Calculated properties

- alpha-PbO2-type GeO$_2$: HSE06+BSE reflectance at 589 nm 12.17 %, refractive index at 589 nm 2.071 [experimental value: GeO2 (amorphous): refractive index 1.607 (at 589 nm)]
- In2Ga3AsSb4 [Cm], neutral Ga vacancy (site 3 of 3), 30-atom cell, from the pure elements: DFT (PBEsol) (remark: doubtful) formation energy 2.00 eV
- CuCrO2 [Cmcm], Pb substituting for Cu, 1 in 8: r2SCAN meta-GGA calculated widest gap near the Fermi level 0.559 eV, calculated gap between filled and empty levels 0.000 eV [experimental value: undoped CuCrO2 (R-3m): band gap 3.2 eV]
- (11$\bar{2}$0) hexagonal AlAgZr surface [P$\bar{6}$m2], 6.7 Å thick film: r2SCAN meta-GGA surface energy 1.69 J/m²
- ZrTi2SnSe8 [C2/m]: DFT-LDA density of states within about 0.4 eV of the Fermi level 0.318 states/eV per atom
- monoclinic CuNi$_8$Co$_4$ [C2/m]: DFT (PBEsol) (remark: without LO-TO splitting) highest zone-center phonon frequency 288 cm⁻¹
- hexagonal TaTi$_2$ [P6/mmm]: PET-MAD-S 1.6 (machine-learned potential) formation energy 0.03 eV per atom
- beta-ZrSi [Cmcm], Hf substituting for Zr, 1 in 12: rev-vdW-DF2 density of states within about 0.4 eV of the Fermi level 0.345 states/eV per atom
- triclinic V$_2$CuF$_{12}$ [P$\bar{1}$], two-dimensional crystal, 2-layer: r²SCAN+D3(BJ) net magnetic moment 0.07 μB per atom
- trigonal VMo$_3$S$_6$Se$_2$ [P3m1], neutral O interstitial ($\mathrm{O_{i}}$), relative to the pure elements, supercell of 36 atoms: vdW-DF2 (remark: doubtful: it includes the strain energy of another functional's geometry) formation energy -1.08 eV
- monoclinic ZrHf$_3$MgN$_5$ [Cm]: DFT (PBEsol) density of states within about 0.4 eV of the Fermi level 0.209 states/eV per atom, energy of mixing from MgHf4N5 and MgZr4N5 in the I4/m structure -1.123 meV/atom
- (001) cubic MnTi$_4$Se$_8$ surface [F$\bar{4}$3m], 15.5 Å thick film: DFT (PBEsol) net magnetic moment 0.43 μB per atom
- (110) tetragonal Al$_3$CoRh$_2$ surface [P4/mmm], 8.3 Å thick film: DFT (PBEsol) net magnetic moment 0.04 μB per atom
- (100) tetragonal InAg$_2$MgBa surface [I$\bar{4}$m2], 4.5 Å thick film: PET-MAD-S 1.6 (machine-learned potential) surface energy 0.72 J/m²
- hexagonal Al$_3$PtTi$_2$ [P6$_3$/mmc], neutral Ti-on-Al antisite ($\mathrm{Ti_{Al}}$), relative to the pure elements, supercell of 36 atoms: r2SCAN meta-GGA (remark: doubtful) formation energy 0.82 eV
- cubic SnIn$_3$Au$_4$Cd$_4$ [P$\bar{4}$3m]: MS-PBEl density of states within about 0.4 eV of the Fermi level 0.334 states/eV per atom